DFT results

1. the gas-phase dissociation Si(tBu)F2 → Si(tBu)F + F: CCSD(T)//ωB97X-D3(BJ) (remark: not checked against measurements) bond dissociation energy at 0 K 5.22 eV
2. ZrO2 on Al2O3 (both amorphous), interstitial H (charge -1; 0.1 Å into the amorphous Al2O3 from the interface; nearest its centre are H at 0.0 Å, Zr at 2.0 Å and Zr at 2.0 Å) in a stack: PBEsol on HSE06 geometries (remark: atoms' shifts narrowly missed their lab check; one small model of the interface) initial-state O 1s binding-energy shift caused by the defect (one atom 2.6 Å from the defect's centre) -0.14 eV, initial-state Al 2p binding-energy shift caused by the defect (one atom 2.7 Å from the defect's centre) -0.36 eV, initial-state O 1s binding-energy shift caused by the defect (one atom 2.9 Å from the defect's centre) -0.09 eV, initial-state O 1s binding-energy shift caused by the defect (one atom 3.0 Å from the defect's centre) -0.25 eV, initial-state Al 2p binding-energy shift caused by the defect (one atom 3.1 Å from the defect's centre) -0.32 eV, initial-state O 1s binding-energy shift caused by the defect (one atom 3.2 Å from the defect's centre) -0.19 eV
3. gas-phase dissociation TiCpMe2 → TiCpMe + CH3: B2GP-PLYP-D3(BJ)//ωB97X-D3(BJ) (remark: not checked against measurements) bond dissociation energy at 0 K 2.47 eV
4. Be + Cd system (two neutral atoms in free space), lowest electronic state found, head-on collision, vs. center-of-mass energy: scalar-relativistic Hartree-Fock (remark: not checked against measurements) distance of closest approach (at 1 eV) 2.146 Å, distance of closest approach (at 3 eV) 1.804 Å, distance of closest approach (at 10 eV) 1.393 Å, distance of closest approach (at 30 eV) 1.071 Å, distance of closest approach (at 100 eV) 0.794 Å, distance of closest approach (at 300 eV) 0.569 Å
5. bulk MgF2 in P42/mnm, etch reaction MgF2(s) + 2 HBr(g) → MgBr2(g) + 2 HF(g): rev-vdW-DF2//r2SCAN+rVV10 (remark: only r2SCAN+rVV10 has a lab check's verdict) overall reaction energy per atom removed 3.39 eV
6. the reaction Ru(CH2CHCHCH)* → Ru* + CH2CHCHCH* on Ru(10-15): optB88-vdW//rev-vdW-DF2 (remark: this method puts whole depositions too far uphill) reaction energy (each species adsorbed separately) 0.52 eV
7. 2×1-reconstructed Si0.5Ge0.5(100) surface, one H per dimer atom, etch step Cl2(g) → Cl (on a further Si) + Cl (on a further Si), with the surface's Ge-Si and Ge-Si parted (the first reaction of Cl2 near the Ge-Ge back bond of (*Ge)2(*SiH)GeH), simulation cell with a 1.22 nm² cross-section parallel to the surface: rev-vdW-DF2//r2SCAN+rVV10 (remark: not checked against measurements; its electronic state is in doubt; one random arrangement of the alloy; the path was followed in a higher electronic state) reaction energy (from the separated reactants to the product) -1.33 eV
8. interstitial H near the SiO2/4H-SiC interfaces on both polar faces, 7.0 Å into the 4H-SiC from interface 2, the C face, (000-1), of 4H-SiC against SiO2, bonded to 1 C + 1 Si at charge +1, bonded to 4 Si at charge -1: HSE06 (remark: one site in one model; this method missed its lab check) transition level above valence band of 4H-SiC (+1/-1) 1.79 eV, transition level below conduction band of 4H-SiC (+1/-1) 1.34 eV, transition level above valence band of amorphous SiO2 (+1/-1) 4.26 eV, transition level below conduction band of amorphous SiO2 (+1/-1) 3.22 eV
9. GaMe3 adsorbed on chlorinated monoclinic HfO2(-111), with 2.3 terminal Cl and 6.9 bridging Cl per nm², molecular adsorbate, areal density 0.76 nm⁻²: HSE06-D3//r2SCAN+rVV10 (remark: not checked against measurements) adsorption energy (negative if bound) -0.62 eV
10. cubic In2O3, Se-on-O substitution: r2SCAN with HSE06 band edges (remark: the host's gap may be too narrow) transition level above valence band (+2/0) 1.65 eV, transition level below conduction band (+2/0) 0.95 eV
11. Si2H6* + Br* → SiH3SiH2* + HBr* step on the (111) surface of Mo: RPBE//rev-vdW-DF2 (remark: not checked against measurements) reaction energy (each species adsorbed separately) 0.74 eV
12. quartz (SiO2) in P3221, trigonal, Al–C defect pair (Al_Si–C_Si), charge -1, C1 symmetry, local vibrational mode: the 2nd highest of 5, in a phonon gap: r2SCAN (remark: its lab check passed, but had no case like this) harmonic wavenumber 972 cm-1, harmonic wavenumber (¹³C in place of ¹²C at the defect's C) 968 cm-1, harmonic wavenumber (¹⁸O in place of ¹⁶O at an O 1.43 Å from the defect's C) 963 cm-1